compound	symmetry	system	method	calculated smallest direct band-gap energy E<sub>g</sub>,dir [eV]	observed
In<sub>2</sub>HgTe<sub>4</sub>	I-42m	geometry optimized at the r²SCAN+rVV10 level	evGW0	1.41	band gap = 0.9 eV (defect stannite, single crystal, 300 K, direct, E perpendicular to c, electroreflectance)